* Rb2Al2Se3S in P1, triclinic: PET-MAD-S 1.6 (machine-learned potential) energy of formation -1.41 eV/atom
* NaCdAs(001) surface in Pnma, orthorhombic, film thickness 12.0 Å: DFT-LDA (remark: doubtful: it includes the strain energy of another functional's geometry) surface energy 0.64 J/m2
* GaBAsSb in Pmm2, orthorhombic, neutral Ga-on-Sb antisite defect (GaSb), 32-atom simulation cell, with respect to the elemental phases: r2SCAN+SOC defect formation energy -0.16 eV
* La2Ni4Sb2CN in C2/m: r2SCAN+rVV10 density of states within about 0.4 eV of the Fermi level 0.672 states/eV per atom, energy of mixing from LaNi2SbN and LaNi2SbC in the Cmcm structure 1.661 meV/atom
* W4Pt5Cu in P4/mmm, tetragonal: r2SCAN meta-GGA volume 14.9 Å³/atom
* AuCuSn2 in R-3, (11-20) surface, 11.0 Å film: HSE12s density of states within about 0.2 eV of the Fermi level 0.368 states/eV per atom
* PtPd3Ag2 in P21/m, (100) surface, 7.9 Å film: vdW-DF-C09 (remark: doubtful: it includes the strain energy of another functional's geometry) surface energy 2.02 J/m2
* CaSiN2 in I-42d, tetragonal, Sb-for-Si substitution (SbSi), 1/16 substitution: GGA-PBEsol net spin moment of the cell 1 μB, largest spin moment on one atom 0.112 μB
* ScHfIrCo(110) surface in F-43m, cubic, film thickness 6.7 Å: HSE06 hybrid DFT (remark: doubtful: it includes the strain energy of another functional's geometry) surface energy 2.10 J/m2
* BaIrPtO6 in P312, trigonal, neutral native Pt interstitial (Pt_{i}), 27-atom host supercell: B3LYP calculated gap between filled and empty levels 0.659 eV, net spin moment of the cell 5 μB, largest spin moment on one atom 0.752 μB
* Pd6NiAg in P4/mmm, tetragonal, neutral Pd-on-Ag antisite defect (PdAg), 32-atom simulation cell, with respect to the elemental phases: GGA-PBEsol defect formation energy 0.01 eV
* InSb3SeTe5 in R3m, rhombohedral: rev-vdW-DF2 density of states within about 0.4 eV of the Fermi level 0.185 states/eV per atom